Relaxed structures from a DFT study of Al on Ge's site next to F on O's site in GeO2 (P3121)

They can include metastable forms and reference structures, such as a clean host or a free molecule. Learned potentials proposed many of the starting structures, and made any amorphous part.

A periodic cell (AlFGe41O83, charge +1, net moment 1 μB), relaxed in HSE06:
126
Lattice="-2.533 4.3873 -11.3955 12.6649 -4.3873 0 -10.1319 -8.7745 0" pbc="T T T"
Ge -3.673 -6.391 -11.372
Ge 1.377 -6.389 -11.392
Ge -3.668 2.396 -11.38
O -9.373 -4.858 -10.861
O 0.816 -4.829 -10.875
O -6.836 -0.462 -10.861
O -1.759 -0.464 -10.853
O 3.264 -0.481 -10.875
O 8.373 -0.457 -10.853
O -4.267 -4.842 -10.84
O -1.242 -3.096 -10.062
O 3.815 -3.092 -10.054
O -3.756 -7.452 -9.987
O 1.284 -7.475 -10.034
O -6.297 -3.083 -10.039
O -3.776 1.298 -10.034
O 1.279 1.303 -10.022
Ge -10.36 -4.388 -9.502
Ge -5.253 -4.355 -9.5
Ge -0.201 -4.383 -9.531
Ge 4.841 -4.382 -9.501
Ge -2.752 0 -9.499
Ge 2.267 -0.033 -9.524
Ge 7.4 0.004 -9.484
O -6.262 -5.679 -8.962
O -1.193 -5.719 -9.043
O 3.807 -5.672 -8.965
O -3.786 -1.295 -8.955
O 6.361 -1.284 -8.952
O -1.25 3.09 -8.956
O 1.258 -1.315 -8.95
O -9.352 -3.924 -8.154
O 3.28 0.451 -8.166
O -1.759 -8.297 -8.121
O -4.311 -3.919 -8.099
O 0.753 -3.934 -8.142
O 5.83 -3.915 -8.144
O -1.77 0.462 -8.137
Ge -6.375 -6.762 -7.637
Ge 3.892 -6.764 -7.613
Ge -1.142 -6.74 -7.634
Ge -3.675 -2.372 -7.597
Ge 1.368 -2.407 -7.591
Ge 6.444 -2.38 -7.601
Ge -1.172 2.002 -7.599
O -7.127 -2.599 -7.08
O -2.049 -2.618 -7.053
O 3.008 -2.636 -7.065
O 0.468 -7.007 -7.039
O 8.071 -2.628 -7.046
O 0.465 1.759 -7.049
O -4.696 -7 -6.913
O -2.14 -6.035 -6.41
O 5.532 -1.739 -6.259
O 3.01 -6.151 -6.243
O -7.164 -6.147 -6.233
O -4.577 -1.8 -6.213
O 0.486 -1.774 -6.228
O 10.605 -1.759 -6.239
Ge -8.812 -6.396 -5.669
Ge 1.375 -6.379 -5.694
Ge 6.429 -6.346 -5.738
Ge -1.15 -2.001 -5.692
Ge 3.905 -2.006 -5.71
Ge 8.97 -1.991 -5.694
Al -3.572 -6.399 -5.602
O 0.772 -4.842 -5.151
O -1.754 -0.464 -5.154
O 3.284 -0.466 -5.181
O -1.774 -9.241 -5.135
O 3.285 -9.238 -5.141
O 5.85 -4.831 -5.142
F -4.338 -4.907 -4.997
O -6.373 -3.113 -4.409
O -1.274 -3.11 -4.35
O -8.85 -7.486 -4.318
O -3.766 -7.501 -4.334
O 1.279 -7.463 -4.332
O 3.825 -3.08 -4.341
O 8.886 -3.088 -4.341
Ge -2.768 -8.797 -3.77
Ge 2.291 -8.761 -3.785
Ge -0.229 -4.389 -3.8
Ge 4.844 -4.372 -3.787
Ge 9.921 -4.371 -3.805
Ge 2.306 -0.023 -3.809
Ge -5.443 -4.286 -3.607
O -1.265 -5.694 -3.284
O 3.827 -5.681 -3.268
O 8.89 -5.668 -3.258
O 1.287 -1.314 -3.259
O 1.28 -10.066 -3.247
O -6.324 -5.695 -3.227
O 6.356 -1.328 -3.231
O -6.807 -8.337 -2.467
O -1.769 -8.316 -2.422
O 3.311 -8.303 -2.449
O -4.281 -3.872 -2.429
O 0.741 -3.926 -2.43
O 5.834 -3.938 -2.422
O 10.905 -3.921 -2.441
Ge 1.381 -11.161 -1.894
Ge -6.218 -6.826 -1.87
Ge -1.155 -6.774 -1.912
Ge 3.909 -6.765 -1.907
Ge 1.374 -2.398 -1.896
Ge 6.447 -2.407 -1.868
Ge -3.66 -2.318 -1.872
O 3.017 -11.397 -1.357
O -4.572 -7.008 -1.362
O 0.486 -6.991 -1.379
O 5.562 -7.024 -1.395
O 3.008 -2.648 -1.357
O -2.042 -2.612 -1.344
O 8.075 -2.649 -1.309
O -2.048 -6.134 -0.555
O 0.485 -10.54 -0.537
O -7.112 -6.177 -0.536
O 3.022 -6.141 -0.545
O 8.071 -6.119 -0.534
O 0.493 -1.755 -0.537
O 5.538 -1.776 -0.521
Ge -3.675 -6.377 -0.002
Ge 1.381 -6.382 -0.013
Ge 6.435 -6.394 -0.014
Ge 3.897 -2.009 -0.002

A periodic cell (AlFGe41O83), relaxed in HSE06:
126
Lattice="-2.533 4.3873 -11.3955 12.6649 -4.3873 0 -10.1319 -8.7745 0" pbc="T T T"
Ge -3.704 -6.37 -11.382
Ge 1.375 -6.394 -11.39
Ge -1.155 -2.004 -11.377
Ge 3.855 -2 -11.361
Al -3.61 2.485 -11.28
O -9.362 -4.85 -10.864
O -4.319 -4.825 -10.867
O -6.853 -0.459 -10.874
O 0.78 -4.856 -10.846
O -1.742 -0.476 -10.827
O 3.274 -0.458 -10.835
O 8.299 -0.433 -10.842
O -3.785 1.266 -10.091
O 1.289 -7.483 -10.034
O -3.824 -7.423 -10.003
O -6.307 -3.067 -10.025
O -1.244 -3.109 -10.032
O 3.803 -3.103 -10.025
O 1.267 1.31 -10.037
Ge -10.352 -4.396 -9.505
Ge -5.288 -4.373 -9.492
Ge -0.213 -4.395 -9.49
Ge 4.85 -4.391 -9.494
Ge -2.784 0.014 -9.507
Ge 2.284 0.021 -9.478
Ge 7.342 0.034 -9.505
O -3.765 -1.321 -8.957
O -1.251 3.084 -8.973
O -6.322 -5.661 -8.949
O -1.235 -5.69 -8.949
O 3.835 -5.69 -8.948
O 1.278 -1.289 -8.942
O 6.292 -1.247 -8.943
O 5.848 -3.909 -8.155
O -1.818 -8.299 -8.116
O -9.36 -3.932 -8.147
O -4.296 -3.928 -8.13
O 0.783 -3.924 -8.14
O -1.787 0.463 -8.135
O 3.283 0.488 -8.132
Ge -6.229 -6.754 -7.596
Ge -1.165 -6.782 -7.594
Ge 3.912 -6.788 -7.597
Ge -3.678 -2.392 -7.595
Ge 1.38 -2.387 -7.592
Ge 6.44 -2.361 -7.619
Ge -1.167 1.993 -7.612
O 0.468 -7.042 -7.053
O 3.017 -2.616 -7.055
O 8.078 -2.594 -7.083
O 0.469 1.761 -7.064
O -4.6 -7.009 -7.047
O -7.125 -2.648 -7.038
O -2.057 -2.649 -7.022
O 0.479 -10.523 -6.253
O 3.005 -6.163 -6.247
O -7.131 -6.13 -6.241
O -2.054 -6.136 -6.238
O -4.586 -1.764 -6.241
O 0.48 -1.769 -6.235
O 5.56 -1.78 -6.231
Ge -8.766 -6.391 -5.707
Ge -3.684 -6.395 -5.702
Ge 1.371 -6.404 -5.708
Ge 6.446 -6.388 -5.7
Ge -1.147 -2.01 -5.682
Ge 3.922 -1.996 -5.701
Ge 8.971 -1.974 -5.725
O -1.761 -9.223 -5.153
O 3.287 -9.247 -5.156
O -4.292 -4.857 -5.155
O 0.755 -4.864 -5.186
O 5.831 -4.859 -5.155
O -1.751 -0.464 -5.155
O 3.337 -0.448 -5.17
O -8.841 -7.487 -4.354
O 8.882 -3.076 -4.371
O -3.778 -7.473 -4.337
O 1.285 -7.476 -4.335
O -6.282 -3.072 -4.319
O -1.226 -3.079 -4.305
O 3.823 -3.089 -4.346
Ge -2.752 -8.767 -3.794
Ge 2.303 -8.778 -3.798
Ge -5.292 -4.404 -3.814
Ge -0.195 -4.394 -3.805
Ge 4.845 -4.381 -3.8
Ge 9.932 -4.337 -3.821
Ge 2.324 -0.006 -3.822
O 3.823 -5.677 -3.253
O 8.901 -5.646 -3.275
O 1.334 -1.334 -3.32
O 6.355 -1.286 -3.25
O 1.278 -10.067 -3.244
O -6.311 -5.677 -3.238
O -1.237 -5.672 -3.249
O -6.833 -8.31 -2.453
O 3.309 -8.31 -2.453
O -4.274 -3.908 -2.46
O 0.807 -3.936 -2.464
O 5.854 -3.92 -2.453
O -1.761 -8.299 -2.44
O 10.889 -3.905 -2.44
Ge 1.367 -11.148 -1.877
Ge -6.224 -6.787 -1.892
Ge -1.148 -6.767 -1.895
Ge 3.9 -6.773 -1.903
Ge 1.385 -2.379 -1.917
Ge 6.445 -2.381 -1.897
Ge -3.857 -2.326 -1.943
O 3.003 -11.392 -1.351
O -4.588 -7.016 -1.353
O 5.541 -7.004 -1.355
O 3.025 -2.632 -1.374
O 8.078 -2.621 -1.352
O 0.478 -7.016 -1.341
F -2.183 -2.513 -1.282
O 0.426 -1.737 -0.663
O -2.064 -6.122 -0.559
O 0.464 -10.517 -0.531
O -7.123 -6.157 -0.541
O 3.015 -6.168 -0.534
O 8.03 -6.129 -0.534
O 5.544 -1.77 -0.538
Ge -3.688 -6.382 0.001
Ge 3.902 -2.002 -0.012

A periodic cell (AlFGe41O83, charge +1, net moment 1 μB), relaxed in DD-r2SCAN (33.9% exact exchange):
126
Lattice="-2.4979 4.3265 -11.2657 12.4895 -4.3265 0 -9.9916 -8.653 0" pbc="T T T"
Ge 1.368 -6.286 -11.263
Ge -3.612 -6.286 -11.238
Ge -3.607 2.38 -11.248
O 0.795 -4.746 -10.756
O 3.21 -0.461 -10.762
O -9.251 -4.776 -10.745
O -4.218 -4.757 -10.722
O -6.75 -0.432 -10.747
O -1.74 -0.439 -10.734
O 8.257 -0.429 -10.73
O 1.258 -7.357 -9.914
O -3.712 -7.328 -9.858
O -6.216 -3.012 -9.916
O -1.235 -3.039 -9.941
O 3.753 -3.031 -9.932
O -3.733 1.296 -9.912
O 1.25 1.297 -9.905
Ge -10.231 -4.328 -9.394
Ge -5.198 -4.287 -9.392
Ge -0.216 -4.324 -9.421
Ge 4.76 -4.32 -9.392
Ge -2.729 0 -9.391
Ge 2.216 -0.038 -9.422
Ge 7.287 0.009 -9.372
O -1.191 -5.654 -8.941
O -6.2 -5.601 -8.868
O 3.748 -5.609 -8.869
O -3.742 -1.295 -8.863
O 1.229 -1.318 -8.857
O 6.267 -1.279 -8.858
O -1.243 3.032 -8.86
O -9.227 -3.888 -8.056
O 3.22 0.431 -8.073
O -1.75 -8.19 -8.01
O -4.257 -3.886 -7.998
O 0.734 -3.899 -8.041
O 5.744 -3.875 -8.044
O -1.756 0.439 -8.035
Ge -6.308 -6.672 -7.558
Ge -1.114 -6.654 -7.535
Ge 3.85 -6.686 -7.526
Ge -3.613 -2.355 -7.512
Ge 1.357 -2.391 -7.504
Ge 6.365 -2.358 -7.514
Ge -1.15 1.961 -7.51
O 0.493 -6.909 -6.974
O -7.005 -2.568 -7.007
O -1.998 -2.581 -6.982
O 2.987 -2.601 -6.992
O 7.98 -2.587 -6.969
O 0.478 1.737 -6.975
O -4.614 -6.902 -6.861
O -2.064 -5.942 -6.303
O 0.487 -10.384 -6.157
O 2.995 -6.067 -6.163
O 0.5 -1.748 -6.151
O 5.473 -1.708 -6.184
O -7.049 -6.064 -6.149
O -4.493 -1.777 -6.137
Ge 6.351 -6.246 -5.672
Ge -8.687 -6.293 -5.598
Ge 1.37 -6.276 -5.632
Ge -1.124 -1.959 -5.627
Ge 3.859 -1.964 -5.645
Ge 8.854 -1.943 -5.623
Al -3.494 -6.289 -5.517
O -1.758 -9.09 -5.077
O 3.229 -9.091 -5.084
O 0.761 -4.756 -5.1
O 5.761 -4.748 -5.093
O -1.736 -0.44 -5.101
O 3.228 -0.442 -5.131
F -4.296 -4.82 -4.953
O -8.741 -7.37 -4.259
O -3.74 -7.384 -4.271
O 1.249 -7.341 -4.276
O -6.286 -3.05 -4.349
O -1.265 -3.053 -4.296
O 3.764 -3.021 -4.285
O 8.753 -3.027 -4.282
Ge -0.24 -4.331 -3.76
Ge 9.768 -4.309 -3.761
Ge 2.257 -0.025 -3.765
Ge -2.751 -8.668 -3.722
Ge 2.238 -8.637 -3.739
Ge 4.764 -4.311 -3.745
Ge -5.379 -4.233 -3.569
O -1.257 -5.632 -3.256
O 1.25 -9.942 -3.215
O -6.247 -5.633 -3.195
O 3.766 -5.617 -3.236
O 8.758 -5.606 -3.23
O 1.258 -1.315 -3.23
O 6.262 -1.328 -3.199
O -6.723 -8.243 -2.431
O -1.752 -8.218 -2.383
O 3.252 -8.203 -2.411
O 0.72 -3.891 -2.396
O 5.749 -3.902 -2.389
O 10.745 -3.883 -2.404
O -4.222 -3.839 -2.401
Ge 1.369 -11.02 -1.871
Ge -6.122 -6.749 -1.85
Ge -1.129 -6.694 -1.891
Ge 3.863 -6.685 -1.884
Ge 1.363 -2.382 -1.875
Ge -3.598 -2.304 -1.856
Ge 6.37 -2.39 -1.846
O -4.489 -6.913 -1.35
O 0.5 -6.893 -1.37
O 5.505 -6.934 -1.387
O 2.986 -2.616 -1.351
O 2.994 -11.24 -1.349
O -1.99 -2.571 -1.335
O 7.984 -2.617 -1.295
O 0.498 -10.391 -0.521
O -6.993 -6.092 -0.524
O 3.002 -6.053 -0.53
O -1.998 -6.041 -0.544
O 7.98 -6.037 -0.525
O 5.481 -1.753 -0.508
O 0.508 -1.731 -0.523
Ge -3.614 -6.268 -0.005
Ge 1.371 -6.279 -0.012
Ge 6.356 -6.295 -0.017
Ge 3.851 -1.969 -0.005

A periodic cell (AlFGe41O83), relaxed in DD-r2SCAN (33.9% exact exchange):
126
Lattice="-2.4979 4.3265 -11.2657 12.4895 -4.3265 0 -9.9916 -8.653 0" pbc="T T T"
Ge -3.645 -6.267 -11.253
Ge 1.366 -6.291 -11.261
Ge -1.131 -1.962 -11.248
Ge 3.812 -1.959 -11.23
Al -3.559 2.469 -11.154
O -9.242 -4.766 -10.75
O -4.267 -4.741 -10.751
O -6.767 -0.437 -10.759
O 0.761 -4.771 -10.732
O -1.731 -0.451 -10.715
O 3.22 -0.436 -10.718
O 8.169 -0.401 -10.735
O -3.759 1.264 -9.969
O 1.263 -7.361 -9.912
O -3.785 -7.302 -9.882
O -6.23 -3.008 -9.904
O -1.237 -3.049 -9.91
O 3.737 -3.048 -9.903
O 1.237 1.307 -9.918
Ge -10.224 -4.335 -9.398
Ge -5.231 -4.312 -9.383
Ge -0.226 -4.334 -9.384
Ge 4.766 -4.332 -9.387
Ge -2.767 0.015 -9.404
Ge 2.235 0.02 -9.37
Ge 7.219 0.034 -9.399
O -6.246 -5.598 -8.854
O -1.228 -5.629 -8.857
O 3.773 -5.631 -8.853
O -3.724 -1.32 -8.866
O 6.192 -1.248 -8.852
O -1.245 3.027 -8.879
O 1.249 -1.288 -8.848
O 5.759 -3.873 -8.056
O -1.801 -8.203 -8.021
O -9.237 -3.899 -8.049
O -4.243 -3.891 -8.031
O 0.764 -3.889 -8.041
O -1.777 0.441 -8.041
O 3.227 0.465 -8.033
Ge -6.135 -6.675 -7.509
Ge -1.14 -6.705 -7.511
Ge 3.868 -6.712 -7.511
Ge -3.617 -2.373 -7.511
Ge 1.37 -2.37 -7.507
Ge 6.359 -2.343 -7.535
Ge -1.145 1.952 -7.528
O -4.518 -6.915 -6.974
O 0.481 -6.948 -6.981
O -7.005 -2.615 -6.964
O -2.007 -2.613 -6.951
O 2.995 -2.582 -6.983
O 7.985 -2.558 -7.011
O 0.478 1.733 -6.992
O 0.491 -10.376 -6.177
O -2.005 -6.054 -6.163
O 2.983 -6.08 -6.17
O -7.016 -6.045 -6.163
O 5.502 -1.752 -6.156
O -4.501 -1.738 -6.165
O 0.494 -1.745 -6.158
Ge 8.854 -1.931 -5.662
Ge -8.639 -6.29 -5.644
Ge -3.624 -6.293 -5.638
Ge 1.361 -6.303 -5.645
Ge 6.368 -6.286 -5.636
Ge -1.123 -1.968 -5.618
Ge 3.877 -1.954 -5.637
O -1.747 -9.076 -5.103
O 3.23 -9.104 -5.106
O -4.238 -4.773 -5.105
O 0.739 -4.781 -5.135
O 5.743 -4.776 -5.105
O -1.736 -0.442 -5.105
O 3.28 -0.426 -5.118
O -8.731 -7.369 -4.299
O -3.736 -7.353 -4.28
O 1.257 -7.357 -4.279
O -6.201 -3.014 -4.263
O 3.763 -3.03 -4.29
O 8.748 -3.015 -4.316
O -1.22 -3.022 -4.25
Ge 2.255 -8.657 -3.754
Ge -2.73 -8.646 -3.751
Ge -5.228 -4.342 -3.77
Ge -0.209 -4.336 -3.765
Ge 4.763 -4.321 -3.757
Ge 9.777 -4.276 -3.778
Ge 2.274 -0.007 -3.778
O 1.302 -1.332 -3.288
O 1.25 -9.944 -3.213
O -6.228 -5.614 -3.208
O -1.229 -5.614 -3.223
O 3.761 -5.615 -3.223
O 8.765 -5.578 -3.242
O 6.257 -1.286 -3.221
O -6.747 -8.213 -2.419
O -1.745 -8.203 -2.405
O 3.255 -8.212 -2.418
O -4.216 -3.869 -2.426
O 0.78 -3.898 -2.428
O 5.766 -3.885 -2.419
O 10.732 -3.869 -2.408
Ge 1.356 -11.01 -1.855
Ge -6.128 -6.708 -1.871
Ge -1.123 -6.689 -1.875
Ge 3.856 -6.694 -1.88
Ge 1.373 -2.362 -1.895
Ge 6.364 -2.363 -1.876
Ge -3.789 -2.305 -1.916
O 3.002 -2.599 -1.368
O 2.981 -11.235 -1.343
O -4.504 -6.923 -1.345
O 0.492 -6.921 -1.334
O 5.485 -6.909 -1.346
O 7.986 -2.586 -1.343
F -2.128 -2.478 -1.286
O 0.446 -1.714 -0.639
O 0.476 -10.37 -0.518
O -7.004 -6.07 -0.529
O 2.992 -6.081 -0.521
O -2.016 -6.035 -0.547
O 7.94 -6.048 -0.515
O 5.486 -1.745 -0.526
Ge -3.629 -6.28 0
Ge 3.855 -1.962 -0.014

A periodic cell (AlFGe41O83, charge +1, net moment 1 μB), relaxed in r2SCAN:
126
Lattice="-2.4937 4.3191 -11.3492 12.4683 -4.3191 0 -9.9746 -8.6383 0" pbc="T T T"
Ge -3.611 -6.262 -11.327
Ge 1.363 -6.272 -11.339
Ge -6.1 -1.938 -11.345
Ge -3.599 2.385 -11.335
O 3.218 -0.407 -10.854
O -9.232 -4.719 -10.845
O -4.221 -4.71 -10.819
O 0.769 -4.71 -10.847
O -6.737 -0.395 -10.849
O -1.739 -0.396 -10.842
O 8.233 -0.39 -10.835
O 1.213 -7.327 -9.953
O -6.249 -2.996 -9.962
O -1.274 -3.005 -9.976
O 3.707 -3.008 -9.979
O -3.766 1.314 -9.965
O 1.201 1.309 -9.967
O -3.757 -7.312 -9.931
Ge -10.224 -4.324 -9.459
Ge -0.229 -4.302 -9.471
Ge 4.739 -4.314 -9.463
Ge -2.735 0.002 -9.462
Ge 2.22 -0.013 -9.473
Ge -5.225 -4.307 -9.449
Ge 7.246 0.002 -9.446
O -6.261 -5.622 -8.956
O -1.242 -5.641 -8.987
O 3.702 -5.621 -8.961
O -3.776 -1.306 -8.953
O 1.202 -1.324 -8.951
O -1.279 3.005 -8.951
O 6.21 -1.304 -8.945
O -1.737 -8.229 -8.063
O -9.225 -3.918 -8.08
O 0.742 -3.922 -8.07
O 5.731 -3.916 -8.077
O -1.752 0.395 -8.071
O 3.212 0.396 -8.085
O -4.257 -3.916 -8.04
Ge -6.169 -6.69 -7.584
Ge -1.1 -6.679 -7.586
Ge 3.85 -6.683 -7.582
Ge -3.608 -2.362 -7.575
Ge 1.366 -2.376 -7.561
Ge 6.354 -2.37 -7.566
Ge -1.135 1.945 -7.568
O -6.959 -2.584 -7.083
O -1.964 -2.603 -7.061
O 3.018 -2.61 -7.062
O 8.001 -2.611 -7.053
O 0.515 1.702 -7.055
O -4.539 -6.904 -6.981
O 0.523 -6.936 -7.022
O -2.037 -5.943 -6.304
O 0.523 -10.347 -6.184
O -6.984 -6.015 -6.19
O 3.026 -6.025 -6.187
O -4.448 -1.759 -6.157
O 0.529 -1.713 -6.176
O 5.508 -1.7 -6.188
Ge -8.636 -6.271 -5.668
Al -3.588 -6.319 -5.657
Ge 1.384 -6.256 -5.657
Ge 6.347 -6.229 -5.714
Ge -1.122 -1.943 -5.675
Ge 3.86 -1.947 -5.68
Ge 8.848 -1.941 -5.677
O -1.747 -9.036 -5.155
O 3.226 -9.039 -5.163
O 0.752 -4.709 -5.165
O 5.754 -4.7 -5.154
O -1.743 -0.397 -5.167
O 3.236 -0.399 -5.174
F -4.289 -4.795 -5.024
O -6.317 -3.028 -4.356
O -8.753 -7.323 -4.279
O -3.722 -7.329 -4.273
O 1.229 -7.311 -4.272
O -1.298 -3.022 -4.307
O 3.714 -3.003 -4.293
O 8.699 -2.998 -4.291
Ge -2.735 -8.666 -3.759
Ge 2.244 -8.635 -3.772
Ge -0.245 -4.311 -3.785
Ge 4.743 -4.307 -3.775
Ge 9.735 -4.302 -3.788
Ge 2.239 -0.013 -3.792
Ge -5.373 -4.231 -3.603
O 1.214 -9.941 -3.26
O -1.272 -5.639 -3.299
O 3.721 -5.629 -3.283
O 8.698 -5.612 -3.273
O 1.209 -1.317 -3.277
O 6.213 -1.338 -3.258
O -6.269 -5.643 -3.242
O -6.721 -8.262 -2.415
O -1.741 -8.238 -2.384
O 3.267 -8.241 -2.409
O -4.2 -3.879 -2.404
O 0.73 -3.914 -2.392
O 5.738 -3.931 -2.388
O 10.722 -3.916 -2.398
Ge 1.369 -11.009 -1.883
Ge -6.114 -6.739 -1.856
Ge -1.116 -6.683 -1.899
Ge 3.866 -6.687 -1.898
Ge 1.368 -2.371 -1.889
Ge 6.357 -2.387 -1.866
Ge -3.589 -2.31 -1.87
O 3.019 -11.248 -1.376
O -4.453 -6.922 -1.38
O 0.534 -6.914 -1.392
O 5.533 -6.933 -1.414
O -1.952 -2.588 -1.375
O 3.019 -2.613 -1.389
O 8.006 -2.616 -1.35
O -4.468 -10.353 -0.495
O 0.529 -10.35 -0.498
O -6.957 -6.048 -0.498
O -1.965 -6.011 -0.525
O 3.032 -6.033 -0.509
O 8.004 -6.01 -0.498
O 0.54 -1.7 -0.502
Ge 1.376 -6.259 -0.006
Ge 6.35 -6.265 -0.008
Ge 3.852 -1.951 -0.001

A periodic cell (AlFGe41O83), relaxed in r2SCAN:
126
Lattice="-2.4937 4.3191 -11.3492 12.4683 -4.3191 0 -9.9746 -8.6383 0" pbc="T T T"
Ge 1.368 -6.274 -11.344
Ge -3.633 -6.248 -11.336
Ge -1.122 -1.95 -11.331
Ge 3.808 -1.947 -11.314
Al -3.549 2.476 -11.238
O -9.224 -4.718 -10.853
O -4.26 -4.692 -10.854
O -6.756 -0.395 -10.863
O 0.761 -4.723 -10.836
O -1.721 -0.408 -10.818
O 3.216 -0.393 -10.822
O 8.164 -0.361 -10.829
O 1.225 -7.33 -9.961
O -6.256 -2.984 -9.956
O -1.271 -3.025 -9.959
O 3.694 -3.023 -9.952
O -3.786 1.278 -10.031
O 1.199 1.325 -9.966
O -3.813 -7.27 -9.932
Ge -10.217 -4.329 -9.467
Ge -5.232 -4.305 -9.453
Ge -0.235 -4.327 -9.453
Ge 4.747 -4.325 -9.456
Ge -2.774 0.016 -9.476
Ge 7.202 0.038 -9.467
Ge 2.222 0.02 -9.439
O -3.754 -1.339 -8.96
O -1.281 3.003 -8.968
O -6.274 -5.605 -8.941
O -1.262 -5.639 -8.947
O 3.726 -5.639 -8.943
O 1.211 -1.306 -8.939
O 6.149 -1.263 -8.943
O -1.797 -8.228 -8.053
O -9.221 -3.933 -8.084
O -4.234 -3.925 -8.068
O 0.765 -3.924 -8.076
O 5.751 -3.907 -8.092
O -1.775 0.399 -8.078
O 3.225 0.422 -8.068
Ge -6.119 -6.672 -7.565
Ge -1.131 -6.7 -7.564
Ge 3.866 -6.708 -7.567
Ge -3.604 -2.376 -7.57
Ge 1.373 -2.375 -7.562
Ge 6.353 -2.346 -7.592
Ge -1.14 1.939 -7.583
O 0.517 -6.953 -7.054
O -4.475 -6.927 -7.05
O 3.026 -2.6 -7.059
O 8.006 -2.576 -7.087
O 0.511 1.706 -7.067
O -6.957 -2.631 -7.044
O -1.966 -2.629 -7.03
O 0.524 -10.337 -6.198
O -6.969 -6.016 -6.183
O -1.967 -6.019 -6.184
O 3.016 -6.048 -6.189
O -4.457 -1.713 -6.189
O 0.529 -1.718 -6.179
O 5.528 -1.727 -6.178
Ge -8.62 -6.273 -5.685
Ge -3.612 -6.275 -5.68
Ge 1.366 -6.283 -5.682
Ge 6.364 -6.268 -5.681
Ge -1.116 -1.955 -5.66
Ge 3.876 -1.944 -5.679
Ge 8.843 -1.918 -5.704
O -1.742 -9.017 -5.164
O 3.228 -9.048 -5.168
O -4.23 -4.725 -5.169
O 0.747 -4.729 -5.188
O 5.736 -4.728 -5.169
O -1.73 -0.398 -5.167
O 3.275 -0.387 -5.178
O -8.753 -7.338 -4.304
O -3.766 -7.32 -4.287
O 1.22 -7.327 -4.286
O -6.228 -2.991 -4.274
O -1.255 -2.998 -4.259
O 3.721 -3.008 -4.298
O 8.697 -2.988 -4.321
Ge -2.736 -8.631 -3.777
Ge 2.242 -8.646 -3.782
Ge -5.233 -4.338 -3.801
Ge -0.22 -4.328 -3.79
Ge 4.747 -4.316 -3.786
Ge 9.751 -4.266 -3.806
Ge 2.259 -0.01 -3.805
O 1.214 -9.954 -3.264
O -6.259 -5.626 -3.257
O -1.264 -5.627 -3.275
O 3.718 -5.627 -3.273
O 8.71 -5.588 -3.3
O 1.264 -1.351 -3.333
O 6.21 -1.303 -3.269
O -6.734 -8.242 -2.411
O -1.741 -8.231 -2.397
O 3.252 -8.243 -2.411
O -4.208 -3.904 -2.422
O 0.762 -3.926 -2.408
O 5.76 -3.922 -2.414
O 10.711 -3.908 -2.398
Ge 1.358 -11.002 -1.868
Ge -6.113 -6.706 -1.884
Ge -1.115 -6.686 -1.889
Ge 3.855 -6.693 -1.896
Ge 1.374 -2.363 -1.902
Ge 6.358 -2.369 -1.89
Ge -3.79 -2.307 -1.934
O 3.01 -11.241 -1.377
O -4.461 -6.929 -1.382
O 0.527 -6.931 -1.368
O 5.512 -6.917 -1.381
O 3.031 -2.621 -1.4
O 8.008 -2.603 -1.377
F -2.093 -2.48 -1.315
O 0.479 -1.682 -0.616
O -4.464 -10.36 -0.506
O 0.51 -10.326 -0.501
O 3.025 -6.051 -0.501
O -6.958 -6.039 -0.509
O -1.977 -5.998 -0.529
O 7.962 -6.013 -0.497
Ge -3.616 -6.261 -0.001
Ge 3.853 -1.951 -0.014
